Simulation summary

compound, symmetry, experimental value, functional, theoretical band gap [eV]
rock-salt NaF, Fm-3m, band gap = 11.5 eV (approximate value), HSE06, 8.6
CaCo2O4, P2/m, -, HSE06, 3.9
intermetallic Hf3RuOs2, P-3m1, -, r2SCAN, 0.0
Ag2Ti2VO6(PO4), Pna21, -, HSE06, 3.6
CdZnHfS4, Imma, -, r2SCANh, 1.2
YGeTe3, Cmc21, -, HSE06, 1.3
FeSbO4, Pbcn, -, r2SCAN+U, 2.7
Sr3Mg3Pt5TiO18, C2, -, HSE06, 3.8